1. Co diffusing along the Rh(111)/TiN(111) CSL interface (Ti termination), coincidence-site match of 16:13 surface cells, θ = 13.9°, TiN strain -0.4%, -0.4%: RPBE (remark: the same calculation in r2SCAN missed its lab check; an idealized interface) segregation energy from its most stable site in bulk Rh (negative if bound) -0.04 eV
2. hafnium zirconate [Pc], substitutional gallium impurity at the hafnium site complexed with an oxygen-site vacancy (Ga_Hf–V_O), O site, CN = 2 Hf + 1 Zr, ⟨d⟩ = 2.11 Å, M = 1 μB (q = +2) and 0 μB (q = +1): r2SCAN meta-GGA (remark: one charge would lose its carrier to a band; the host also self-traps holes; from an extrapolated curve; such barriers missed their lab check, and real ones can be far lower) classical capture barrier from the configuration-coordinate curves (hole capture at charge +1) 0.34 eV, Marcus capture barrier (hole capture at charge +1) 0.35 eV
3. aluminium nitride, substitutional zinc impurity at the aluminum site complexed with a nitrogen-site vacancy (Zn_Al–V_N), μ_tot(q = 0) = 0 μB, μ_tot(q = -1) = 1 μB: HISS (remark: from an extrapolated curve; such barriers missed their lab check, and real ones can be far lower) classical capture barrier from the configuration-coordinate curves (electron capture at charge 0) 0.02 eV
4. the reaction Ti(HCl)CpNCl* → TiCpNCl* + HCl* on N/Ti-terminated TiN(100): rev-vdW-DF2 (remark: this method missed its lab check; no saddle was found on the path; a reactant or product has no intact minimum) energy of the proposed path's top above the adsorbed reactant 0.21 eV
5. OH-terminated α-cristobalite SiO2(101) bearing 4.9 single Si–OH groups per square nanometer, O atom (in C12H14O3Y; bonded to 2 O) of the adsorbed product of the step O-Y(MeCp)2* + O3 → O-Y(MeCp)(MeCpO3)* (earlier: Y(MeCp)3 binds at O-H and loses MeCp as MeCpH), 0.61 nm⁻² coverage: PBEsol ΔSCF on r²SCAN+rVV10 geometries (remark: not checked against measurements; the product may have lower forms; less sure, as electrons probably drifted into a level that the hole pulls down) core-level O 1s binding-energy shift (relative to O bonded to 2 O in gaseous O3) -7.39 eV
6. a 2-atom W cluster on Si(100)-(2×1), with one OH and one H on each dimer, and every OH on the same side of the row, lowest form found, including any reaction with the surface: rev-vdW-DF2 (remark: the same calculation in r2SCAN+rVV10 missed its lab check; an atom lies within the surface; the lowest form lies wholly beneath the top layer; it reacts with the surface, and a lower structure may well be missing) energy per atom relative to the bulk metal 2.91 eV
7. hexagonal tantalum(III) nitride [P-6m2], (10-10) cleavage with Re replacing Ta atoms at the fracture plane, WC prototype, Re coverage 2.95 nm⁻², i.e. 1 Re per 4 primitive in-plane cells, charge-neutral supercell, cut through an interplanar gap of 1.70 Å, one face N-terminated and the other Ta-terminated: r²SCAN+rVV10 on r²SCAN geometries (remark: not checked against measurements; r2SCAN probably overstates the clean faces' magnetism; the clean faces are a reconstruction, which may need heat to form) change in the relaxed work of separation per Re atom (its segregation energy from the crystal to the new surface, negative if it embrittles) -1.03 eV, relative change in the relaxed work of separation (from the pure crystal's) -9.9 %, relaxed work of separation (both faces together) 4.45 J/m²
8. hydroxylated (0001) surface of wurtzite ZnO with 5.6 bridging OH groups per nm², C atom (in C5H15N2Sn; bonded to 3 H and Sn) of the adsorbed product of the step O-H* + SnMe(NMe2)3 → O-SnMe(NMe2)2* + HNMe2, 0.92 nm⁻² coverage: PBEsol ΔSCF on r²SCAN+rVV10 geometries (remark: not checked against measurements; the slab has an unscreened polarization field; the product may have lower forms) core-level C 1s binding-energy shift (relative to C bonded to 3 H and Sn in gaseous SnMe(NMe2)3) -3.02 eV
9. cyclo-CH2CHCHCHCHCH adsorbed on Rh(100): optB88-vdW//rev-vdW-DF2 (remark: the same calculation in rev-vdW-DF2 missed its lab check) formation energy (against CH4(g) and H2(g)) 3.81 eV
10. bare Mo(110), band of the antisymmetric deformation of CH3 bonded to Al (2 modes per cell) at the reacting site after the step AlMe2(OiPr) → AlMe(OiPr)* + Me*, 1.1 nm² cell: rev-vdW-DF2 (remark: such values missed their lab check in r2SCAN+rVV10; the product may have lower forms) harmonic wavenumber (intensity-weighted mean) 1390 cm-1
11. indium monophosphide, substitutional sodium impurity at the indium site (Na_In), charge -1, spin 1/2, about C3v symmetry, nucleus: P with 3 In at 2.50 to 2.51 Å and 1 Na at 2.66 Å, 4.55 Å from the atom with the most spin, mean of 3 alike: HSE06 hybrid DFT (remark: the isotropic part lacks core polarization) isotropic ³¹P hyperfine coupling a 12.5 MHz, axial ³¹P hyperfine coupling b (A∥ = a + 2b) 6.30 MHz
12. Mn5 cluster adsorbed on clean MgO(100), lowest-energy flat-lying configuration: r²SCAN+rVV10 shortest Mn-Mn distance within the cluster 2.59 Å, shortest distance to a surface O atom 2.09 Å, net Bader charge on the cluster -0.05 e, net Hirshfeld spin moment on the cluster 5.0 μB, adhesion energy against the free cluster frozen in this shape (positive if bound) 4.32 eV
13. wet-etch step in which H3PO4 in water breaks the In-O bond of the In2O3 cluster model InCl2(H2O)-OIn(OH)2(H2O), 3 extra explicit H2O, [etchant] = 1 M, incoming ligand coordinates to the metal first: ωB97M-V/C-PCM//B3LYP-D4 (remark: this method missed its lab check; includes the metal's uptake of water; the metal may hold too few waters; forms with a further bridge, which can be much lower, were left out) Gibbs energy of the reactant complex relative to the separated reactants (25 °C) -43.2 kJ/mol, Gibbs energy of the intermediate relative to the separated reactants (with the bond whole and a new group other than water on the metal, 25 °C) -114.0 kJ/mol, Gibbs energy of the second transition state relative to the separated reactants (In-O breaks and H transfer, 25 °C) -71.8 kJ/mol, Gibbs energy of the product complex relative to the separated reactants (25 °C) -91.2 kJ/mol
14. bare (111)-oriented aluminum surface, ordered monolayer of the alkyne C20H38 (R-C≡CH → RCC* + ½ H2, R = octadecyl), grafting density 3.63 molecules/nm², 1 per simulation cell: rev-vdW-DF2 (remark: this kind of calculation missed its lab check; such tilts were far too large) tilt of the tails from the surface normal 49 degrees
15. gallium mononitride, substitutional silicon impurity at the gallium site complexed with interstitial nitrogen (Si_Ga–N_i), charge +1, Cs symmetry, local vibrational mode: the 5th highest of 11, mostly of atoms other than the defect's N and Si: r2SCAN meta-GGA (remark: may lie within the host's longitudinal optical band) share of the mode's kinetic energy (on an N 1.78 Å from the defect's Si, the higher in share of 2 such) 0.44, share of the mode's kinetic energy (on an N 1.78 Å from the defect's Si, the lower in share of 2 such) 0.23, share of the mode's kinetic energy (on an N 1.76 Å from the defect's Si) 0.08, share of the mode's kinetic energy (on the defect's Si) 0.07, share of the mode's kinetic energy (on the defect's N) 0.02
16. Ru(0001), with a full layer of H in fcc hollows, surface Ru atom (bonded to 3 H and 9 Ru, and to Si of the adsorbate; 0.3 Å above the adsorbate-free surface's top heavy atom; one of 2 alike) beside reacted SiH2(NHtBu)2 (turned into C8H23N2Si (with H from the slab, on Ru)), coverage 0.63 per nm²: r²SCAN on r²SCAN+rVV10 geometries (remark: other products may be lower) Bader charge of Ru (ground state) -0.03 e, Bader charge of Ru (with the core hole, counting its charge) -0.31 e
17. cubic ZnS (F-43m) with Al on 3.12% of the Zn sites (8.0×10²⁰ cm⁻³), periodic array of neutral dopants, at the undoped r2SCAN lattice: r2SCAN meta-GGA (remark: not checked against measurements) change from spin-orbit coupling in the Fermi level's depth in the band (undoped host with as many electrons in rigid bands) -0.001 eV
18. amorphous In-Ga-Zn-O (In:Ga:Zn = 3:2:1), O atom (bonded to 1 In and 2 Ga; 3.83 Å from the defect) (the lower in shift of 2 such) at an O vacancy holding one H (charge +1; as H on metal; the missing O was bonded to 1 In, 1 Ga and 1 Zn; nearest metals Ga at 1.8 Å, In at 2.1 Å, Zn at 2.3 Å, Ga at 3.1 Å and In at 3.7 Å): r2SCAN meta-GGA (remark: not checked against measurements; a learned potential made the glass; without the cell's charged background, about 0.2 eV higher per unit of positive charge; with the core hole its sign may differ) initial-state O 1s binding-energy shift (relative to its element's mean in the defect-free film) -0.17 eV, initial-state O 1s binding-energy shift (relative to the same atom without the defect) 0.01 eV
19. aqueous cleavage of the Si-N bond of Si(OSi(OH)3)(OH)2-NHSiH3 (a cluster model of nitride with silica on it) by water (helped by NH3), plus 3 explicit H2O, etchant conc. 1 M, proceeding associatively: LC-ωPBE-D3(BJ)/SMD//B3LYP-D4 (remark: this method missed its lab check; in ωB97M-V/SMD it lies below a neighboring minimum, so is no barrier from that side) Gibbs energy of the third transition state relative to the separated reactants (Si-N breaks, 25 °C) 22.8 kJ/mol
20. ZrN [Fm-3m], B trapped at a vacancy of Zr, B next to 3 N, including the vacancy's formation, B taken from α-rhombohedral B, removed Zr referred to the pure element: r²SCAN+rVV10 on rescaled r²SCAN geometries (remark: not checked against measurements) solution energy (without zero-point energy) 4.94 eV
21. elementary step Ir(hfac)(CO)2* → Ir(hfac)(CO)* + CO* on B-precovered Ir(111) (23.0 B/nm²), 1.61 nm² cell, hfac: hexafluoroacetylacetonate: harmonic transition-state theory on rev-vdW-DF2 (remark: this method missed its lab check on clean surfaces' barriers; the layer has a lower arrangement that the search missed; the surface itself rearranges; the layer rearranges into a higher form than its reference, and a lower one may exist; the search may have missed a lower arrangement of the layer; may be too fast, as any rise to the separated fragments isn't counted) log10 of the reaction probability per collision from the gas (300 °C) 0.0
22. Si2H6 adsorbed on Co/Si-terminated CoSi(100) precovered with 1.9 (EtCp) per nm², periodic surface cell of 1.56 square nanometres: rev-vdW-DF2 (remark: it may split as it lands) net Bader charge on the adsorbate -0.15 e, work function change on adsorption 0.22 eV, highest harmonic wavenumber of the adsorbate 2083 cm-1
23. (-111)-oriented monoclinic HfO2 with a bare surface, band of the symmetric Hf-O stretch of O bonded to two Hf (one mode per cell) at the reacting site after the step HfCl3* → HfCl2* + Cl* (earlier: HfCl4 dissociates at its bond to Cl), slab model with a cell area of 1.3 nm²: rev-vdW-DF2 (remark: such values missed their lab check in r2SCAN+rVV10; the product may have lower forms) harmonic wavenumber 481 cm-1
24. pre-reaction complex of the gas-phase ligand exchange WH2Br3 + SiH4 → WH3Br2 + SiH3Br, 2S+1 = 2: r²SCAN-D4//ωB97X-D3(BJ) (remark: not checked against measurements; strong spin-orbit coupling is left out) enthalpy at 298 K relative to the separated reactants -13.4 kJ/mol